Q: What does HSE06 give for the complex formed by an interstitial hydrogen atom and a substitutional gold atom in c-silicon (net spin 2 μB at charge 0 and 1 μB at charge -1) (remark: the spin is unsure; other motions may carry the capture; one vibration describes it poorly; such barriers missed their lab check, and real ones can be far lower)?
A: The Marcus capture barrier (hole capture at charge -1) is 0.28 eV.

Q: What does HSE06 give for Te on O's site in monoclinic HfO2 (P21/c) (on the O site with 4 Hf neighbours at a mean 2.20 Å, net spin 0 μB at charge +6 and 1 μB at charge +5) (remark: it has rearranged away from the named sites; one charge is never the lowest (negative U); an unsure charge correction; one vibration describes it poorly; such barriers missed their lab check, and real ones can be far lower)?
A: The Marcus capture barrier (electron capture at charge +6) is 0.83 eV.